DFT results

r²SCAN predicts that the (10-10) surface of hexagonal barium iridate (BaIrO3) in No. 186 (d_slab = 4.9 Å) has a vacuum work function of 2.6 eV.
r²SCAN gives the (1 0 0) surface of monoclinic Sc3Zn7Ga2 in No. 12 (d_slab = 12.7 Å) a vacuum work function of 3.8 eV.
r²SCAN predicts that the (11-20) surface of trigonal CrWCN in No. 156 (d_slab = 4.2 Å) (remark: doubtful) has a vacuum work function of 4.3 eV.
DFT-LDA predicts that the (1 0 1) surface of tetragonal ZrTa2Al4 in No. 139 (d_slab = 4.2 Å) has a vacuum work function of 4.7 eV.
HSE predicts that a thin film exposing the (010) face of NbW (approx. thickness: 11 Å, orientation: {100} (parent cubic basis), substitution: Mo for outermost W) has a vacuum work function of 3.8 eV.
HLE17 gives the (110) surface of Nb2WCrC2 in P4mm (11.1 Å film) a vacuum work function of 5.0 eV.
N12 predicts that the (1 0 0) surface of orthorhombic Sc2SbBi in No. 57 (d_slab = 8.3 Å) has a vacuum work function of 4.0 eV.
r2SCAN+SOC predicts that the (1 1 0) surface of tetragonal Ag2Cu7 in No. 139 (d_slab = 3.9 Å) has a vacuum work function of 4.7 eV.
GGA-PBEsol predicts that the (1 1 0) surface of tetragonal Ta4Mo5 in No. 139 (d_slab = 13.6 Å) has a vacuum work function of 4.7 eV.
HSE predicts that the (1 1 0) surface of cubic Cs2TcBr6 in No. 225 (d_slab = 3.7 Å) has a vacuum work function of 5.6 eV.
GGA-PBEsol gives a thin film exposing the (111) face of platinum (Pt) (approximately 9 Å thick, with Co on the outermost Pt sites) a vacuum work function of 4.9 eV.
EV93 gives the (1 1 0) surface of cubic RhGaSb in No. 216 (d_slab = 6.5 Å) a vacuum work function of 4.0 eV.
r2SCAN+SOC gives the (11-20) surface of rhombohedral ordered Sn0.25Ge0.75 in No. 148 (d_slab = 10.3 Å) a vacuum work function of 4.7 eV.
GGA-PBEsol predicts that the (11-20) surface of hexagonal MgSc4C2S in No. 187 (d_slab = 8.4 Å) has a vacuum work function of 3.2 eV.
GGA-PBEsol gives the (0 0 1) surface of orthorhombic Zr6Ru5Pd in No. 71 (d_slab = 6.9 Å) a vacuum work function of 4.3 eV.
BEEF-vdW gives the (11-20) surface of rhombohedral Ti2CAs in No. 166 (d_slab = 7.9 Å) a vacuum work function of 4.5 eV.